DFT results

Calculations on GaN (P63mc) with O on 2.08% of the N sites (9.2×10²⁰ cm⁻³) (periodic array of neutral dopants, at the undoped r2SCAN lattice, no spin-orbit coupling) with r2SCAN (remark: not checked against measurements) yield a ΔEV on doping (host-core aligned) of -0.047 eV, a band-unfolding weight of the VBM state of 97 %, an O character of the VBM of 0.4 %, a ΔE_CBM (doped minus undoped, host cores aligned) of -0.139 eV, a Bloch spectral weight of the CB edge of 98 % and a CBM weight on O of 1.6 %.
Calculations on orthorhombic LaPd2Ga (Pnma, orthorhombic) (r2SCAN structure, axes c < b < a) with PBEsol yield a product of bulk resistivity and electron mean free path for current along a, with constant mean free path of 27.5 ×10⁻¹⁶ Ω m², a ρλ along the b axis at constant λ of 20.4 ×10⁻¹⁶ Ω m², a (ρ₀λ)_c, constant mean free path of 28.2 ×10⁻¹⁶ Ω m² and a resistivity times electron mean free path (same λ for all states, from the directional mean of the conductivity) of 24.8 ×10⁻¹⁶ Ω m².
With r²SCAN + T-matrix and Boltzmann transport, we obtain for the point defect Er_Si in zinc blende GeSi (ordered model, charge -1, Er relaxed off the site, no free-carrier scattering, 1e20 defects/cm³) (remark: this method missed its lab check on dopants that give free carriers; the real, disordered material conducts heat much less well; rough, as an atom is too loosely held to be harmonic) a phonon thermal conductivity at room temperature with mean free paths limited to 20 nm by boundary scattering of 6.59 W/(m K), a phonon thermal conductivity at room temperature with mean free paths limited to 100 nm by boundary scattering of 11.4 W/(m K) and a phonon thermal conductivity at room temperature with mean free paths limited to 1000 nm by boundary scattering of 15.3 W/(m K).
Calculations on one He atom in non-crystalline SiCN hydrogenated to 21 at.% H (cell formula Si46N32C26H28) with r²SCAN+rVV10 (remark: not checked against measurements; the glass is a bond-switching model) yield a dissolution energy at the most favourable site (referenced to the free gas, negative for binding, 5-cell median) of -0.02 eV and an E_sol + ΔZPE (lowest-energy site, free-gas reference, negative if bound, median of 5 cells) of -0.01 eV.
Calculations on an O atom (neighbours Ga at 1.90 Å (which has 3 O), In at 2.12 Å (5 O), In at 2.12 Å (5 O); 3.16 Å from the defect) at an O vacancy holding one H (charge -1; as H on metal; the missing O was bonded to 2 In and 1 Ga; nearest metals In at 1.9 Å, In at 2.5 Å, Ga at 3.1 Å, Ga at 3.7 Å and Ga at 3.8 Å) in amorphous form of InGaZnO4 with r²SCAN ΔSCF (remark: not checked against measurements; a learned potential made the glass; it may ionize in a larger cell; metals trap two of the electrons, and in HSE06 such forms are almost never as stable as charge +1; without the cell's charged background, about 0.2 eV higher per unit of positive charge) yield an O 1s core-level shift (CLS) from the mean O binding energy in the pristine film of -0.81 eV.
With HSE06 ΔSCF on r²SCAN geometries, we obtain for the (v_N–Zn_Al) defect complex in AlN (charge 0, atom: N with 3 Al at 1.85 to 1.86 Å and 1 Zn at 2.02 Å, 2.0 Å from the defect) (remark: such values missed their lab check) a N 1s BE shift vs. pristine crystal of -0.54 eV.
Calculations on a (111) slab in vacuum with 5 cation layers cut from bulk rhombohedral HfO2 (space group R3) (indexed on a 5.1 × 5.1 × 5.1 Å cell, with 4 H2O taken up on each face per 44 Å² cell, faces named by its polarization as cut) with LDA on r²SCAN+rVV10 geometries (remark: not checked against measurements) yield a bulk energy of the parent phase with respect to monoclinic P21/c bulk of 182.9 meV per cation.
Calculations on a slab model of the orthorhombic Pca21 Hf0.5Zr0.5O2 (111) surface (free-standing, 5 cation layers) (polar axis c, Hf and Zr in alternate planes, 1×2 cell, with 1 × (F⁻ added on the positive face and O replaced by F on the negative face) per 91 Å² cell) with one-shot HSE06 on r²SCAN+rVV10 orbitals and geometries (remark: not checked against measurements; the k-mesh can miss a band edge) yield an ionization potential of the positively poled surface of 7.28 eV, a VBM depth below the vacuum level of the negative polar face of 7.86 eV, an electron affinity of the positive polar surface of 2.47 eV, an Eea (negatively polarised face) of 3.04 eV and a calculated band gap Eg (counting any surface states) of 4.81 eV.